Calculations on AlVMoO<sub>7</sub> [Pnma] with r2SCAN yield an electron band mass of 5.00 mₑ.
Calculations on Cs<sub>2</sub>SeCl<sub>4</sub> [I4/mmm] with r²SCAN+rVV10 yield an electron band mass of 1.00 mₑ.
Calculations on AuPO<sub>4</sub> [C2/c] with r2SCAN yield an electron band mass of 5.00 mₑ.
With r²SCAN+rVV10, we obtain for C<sub>5</sub>H<sub>6</sub>O<sub>3</sub> [P2<sub>1</sub>2<sub>1</sub>2<sub>1</sub>] an electron band mass of 8.50 mₑ.
With r²SCAN+U, we obtain for KLi<sub>2</sub>MoF<sub>6</sub> [C2] an electron band mass of 0.65 mₑ.
Calculations on Ruddlesden-Popper Ca<sub>3</sub>Ru<sub>2</sub>O<sub>7</sub> with HSE06 yield an electron band mass of 2.00 mₑ.
With r2SCAN, we obtain for LiPr<sub>2</sub>(CN<sub>2</sub>)<sub>2</sub>F<sub>3</sub> [C2/c] an electron band mass of 1.30 mₑ.
Calculations on BaSrPdO<sub>3</sub> [Imm2] with r2SCAN yield an electron band mass of 0.50 mₑ.